Calculated properties

Task: estimate the DFT (r2SCAN) result for Ni3IrN(1 1 1) in Pm-3m.
Answer: specific surface energy 2.0 J m⁻²

Q: What does DFT (r2SCAN) give for Nd2MgPd2 in P4/mbm?
A: The enthalpy of formation is -0.7 eV/atom.